First-principles data

formula, case, functional, remark, energy of the parent bulk crystal relative to the bulk monoclinic (P21/c) phase [meV per cation]
isolated slab with 3 metal-atom layers built from bulk ferroelectric Pca21 HfO₂ in the (111) orientation, "polar axis: c, substitution: O → 2 F, substitutions per face per cell: 4, cell area: 45 Å², face labels: by as-cut polarization", PBEsol on r2SCAN+rVV10 geometries, not checked against measurements, 60.0
isolated slab with 6 metal-atom layers built from bulk ferroelectric Pca21 Hf₀.₅Zr₀.₅O₂ in the (001) orientation, "polar axis c, Hf and Zr in alternate planes, with 1 × (O added as a peroxide) on each face per 26 Å² cell, faces named by its polarization as cut", LDA on r2SCAN+rVV10 geometries, not checked against measurements, 43.9
"t-ZrO₂ (001) slab in vacuum (P42/nmc, 6 cation layers)", "indexed with a = 3.6 Å, b = 3.6 Å, c = 5.2 Å, coverage of 3 H₂O per 26 Å² on each surface", HSE06 on r2SCAN+rVV10 geometries, not checked against measurements, 95.3